According to r2SCAN+rVV10, NiSe4 (C2/c) has a heat of formation of -0.12 eV/atom. At the r2SCAN+rVV10 level, Ga2SbAs3 (P3m1) shows a heat of formation of -0.22 eV/atom. According to r2SCAN, GaAlO3 (Pna21) has a heat of formation of -2.67 eV/atom. At the r2SCAN+rVV10 level, Zn5Te3Se2 (P-4m2) shows a heat of formation of -0.64 eV/atom. According to r2SCAN+rVV10, CoTi2Te5 (P-3m1) has a heat of formation of -0.61 eV/atom. According to r2SCAN, LaV3SiBi (Amm2) has a heat of formation of -0.61 eV/atom. According to r2SCAN+U, CoSc2ZrO6 (P1) has a heat of formation of -3.34 eV/atom. At the r2SCAN+rVV10 level, GeBN2Cl (P3) shows a heat of formation of -0.84 eV/atom.